Calculated properties

LaPS (Pnma) (+3% uniaxial strain along [100], other dimensions held) was studied in r²SCAN, where its electron effective mass equals 0.36 mₑ.